Simulation summary

Calculations on NiPdAuZn (F4̄3m) with DFT (r2SCAN) yield a permittivity at 633 nm (ε1) of -0.97 and a permittivity at 633 nm (ε2) of 16.

With DFT (r2SCAN), we obtain for TmV₆Sn₆ (P6/mmm) a permittivity at 633 nm (ε1) of 2.7 and a permittivity at 633 nm (ε2) of 17.

Calculations on AuSn (Fm3̄m) with DFT (r2SCAN) yield a permittivity at 633 nm (ε1) of -26 and a permittivity at 633 nm (ε2) of 28.

Calculations on BaAu₃Sn (I4mm) with DFT (r2SCAN) yield a permittivity at 633 nm (ε1) of -8.2 and a permittivity at 633 nm (ε2) of 15.

Calculations on Au₈Zn₃ (C2/m) with DFT (r2SCAN) yield a permittivity at 633 nm (ε1) of -17 and a permittivity at 633 nm (ε2) of 7.1.

Calculations on NiAs-type cobalt(II) sulfide with DFT (r2SCAN) yield a permittivity at 633 nm (ε1) of 3.7 and a permittivity at 633 nm (ε2) of 15.

With DFT (r2SCAN), we obtain for La3NiC4 (C2/m) a permittivity at 633 nm (ε1) of -4.5 and a permittivity at 633 nm (ε2) of 9.8.

With DFT (r2SCAN), we obtain for Sr₂IrIn₃ (P6₃/mmc) a permittivity at 633 nm (ε1) of 2.4 and a permittivity at 633 nm (ε2) of 21.

With DFT (r2SCAN), we obtain for Sc6Sn2CN (P4/mmm) a permittivity at 633 nm (ε1) of 4.9 and a permittivity at 633 nm (ε2) of 10.

Calculations on V₂MnGa (Immm) with DFT (r2SCAN) yield a permittivity at 633 nm (ε1) of 12 and a permittivity at 633 nm (ε2) of 26.

Calculations on La₈P₃Se₅ (R3̄m) with r2SCAN+rVV10 yield a permittivity at 633 nm (ε1) of 2.6 and a permittivity at 633 nm (ε2) of 1.3.

With DFT (r2SCAN), we obtain for CaAg2Ge (Cmc21) a permittivity at 633 nm (ε1) of -0.90 and a permittivity at 633 nm (ε2) of 23.

Calculations on LaMg₂Ga₂ (P4/mmm) with DFT (r2SCAN) yield a permittivity at 633 nm (ε1) of -8.7 and a permittivity at 633 nm (ε2) of 14.

Calculations on Ca₂Rh₅Ga₂Sn (P4/mbm) with DFT (r2SCAN) yield a permittivity at 633 nm (ε1) of -2.5 and a permittivity at 633 nm (ε2) of 21.

Calculations on BaPt₂Zn₅ (Immm) with DFT (r2SCAN) yield a permittivity at 633 nm (ε1) of -12 and a permittivity at 633 nm (ε2) of 16.

Calculations on SrRuPdGe₂ (I4̄m2) with DFT (r2SCAN) yield a permittivity at 633 nm (ε1) of 2.5 and a permittivity at 633 nm (ε2) of 15.

Calculations on RhInSb (F4̄3m) with DFT (r2SCAN) yield a permittivity at 633 nm (ε1) of 3.3 and a permittivity at 633 nm (ε2) of 17.

Calculations on SrAlSn3 (C2/m) with DFT (r2SCAN) yield a permittivity at 633 nm (ε1) of -4.2 and a permittivity at 633 nm (ε2) of 23.

With DFT (r2SCAN), we obtain for HoPt4In (F-43m) a permittivity at 633 nm (ε1) of 8.3 and a permittivity at 633 nm (ε2) of 26.

Calculations on LaScZrIr₂ (I4̄m2) with DFT (r2SCAN) yield a permittivity at 633 nm (ε1) of 3.1 and a permittivity at 633 nm (ε2) of 20.

Calculations on FeZn (Pmma) with DFT (r2SCAN) yield a permittivity at 633 nm (ε1) of 3.2 and a permittivity at 633 nm (ε2) of 26.

With DFT (r2SCAN), we obtain for CaPd₂Zn₂ (I4/mmm) a permittivity at 633 nm (ε1) of -9.9 and a permittivity at 633 nm (ε2) of 11.

Calculations on CaPt₂ZnSi₂ (P3̄m1) with DFT (r2SCAN) yield a permittivity at 633 nm (ε1) of -3.3 and a permittivity at 633 nm (ε2) of 11.

Calculations on Pd₄AuAs (C2/m) with DFT (r2SCAN) yield a permittivity at 633 nm (ε1) of -5.4 and a permittivity at 633 nm (ε2) of 21.